Simulation summary

Al8Cu3Rh (C2) / DFT-LDA / minimum distance from Al to its nearest neighbors: 2.518 Å / d_max from Al to its first coordination shell: 3.227 Å
PtIrSi2 (P21/m), -3.6% biaxial strain in the (001) plane, other dimensions held / DFT (PBE) / density of states N(E) averaged over approximately E_F ± 0.2 eV: 0.125 states/eV per atom / elastic strain energy: 63.77 meV/atom / average of the two in-plane principal stresses (tension taken as positive): -20.77 GPa
WMo3S8 (P-6m2) / DFT-LDA / calculated direct gap E_g,dir: 1.401 eV
Pt4GeSi3 (Pm) / WC / density of states N(E) averaged over approximately E_F ± 0.2 eV: 0.230 states/eV per atom